DFT results

SevenNet-l3i5 (machine-learned potential) run on Mg2Hg3S5 (Imm2) finished: bulk modulus = 47 GPa
LDA run on InAu₂Sb (No. 11) (remark: doubtful: it includes the strain energy of another functional's geometry) finished: formation energy = -0.08 eV per atom
r2SCAN run on Si₂CO₆ (No. 5) finished: computed band gap = 6.81 eV
r2SCAN run on ordered WGe₀.₅Si₁.₅ (No. 8) finished: volume = 13.8 Å³ per atom
PET-OMat-S (machine-learned potential) run on Ni₅PtFe₂ (No. 47) finished: bulk modulus = 173 GPa
PBEsol run on hexagonal WO3 (P6/mmm) finished: formation energy = -2.16 eV per atom; vs observed: WO3 (monoclinic, P21/c): formation enthalpy -842.7 kJ/mol (298 K)
PET-OMAD-S (machine-learned potential) run on ZrNbCN (No. 160) finished: volume = 11.5 Å³ per atom
SevenNet-0 (machine-learned potential) run on HfGeSi₂O₈ (No. 12) finished: shear modulus (Hill average) = 132.5 GPa, Young's modulus (Hill average) = 336.8 GPa, Poisson's ratio (Hill average) = 0.271, longitudinal speed of sound in a polycrystal = 8.175 km/s, transverse speed of sound in a polycrystal = 4.582 km/s, elastic Debye temperature = 715.8 K
PBE run on ordered Ga₀.₅Al₀.₅Sb (No. 115), -2% (001) biaxial strain finished: computed band gap = 0.33 eV
PBEsol run on CuTa (No. 12), uniaxial [100] strain of -1.5%, laterally clamped finished: mean distance to the nearest neighbour = 2.478 Å, shortest distance from Ta to its first shell of neighbours = 2.496 Å, longest distance from Ta to its first shell of neighbours = 3.079 Å
HSE06@PBE run on ordered Ge₂.₅Si₀.₅N₄ (No. 166), +3% biaxial (0001) strain at constant perpendicular cell length finished: computed band gap = 2.52 eV
WC run on Pd₂SiO₄ (No. 227) finished: computed band gap = 0.00 eV
GFN1-xTB (tight binding) run on ordered Sn₀.₁₂₅Si₀.₃₇₅Ge₀.₅ (No. 25), -3% (001) biaxial strain finished: volume = 23.4 Å³ per atom
PET-MAD-S 1.6 (machine-learned potential) run on rock-salt GeSe finished: longitudinal speed of sound in a polycrystal = 4.377 km/s, transverse speed of sound in a polycrystal = 2.572 km/s, elastic Debye temperature = 301.1 K
PBEsol run on In₅N₂P₃ (No. 44), uniaxial strain ε = -1.5% along [100] finished: volume = 20.7 Å³ per atom
LAK run on NbHfPb₂O₆ (No. 123) finished: density of states within about 0.2 eV of the Fermi level = 0.349 states/eV per atom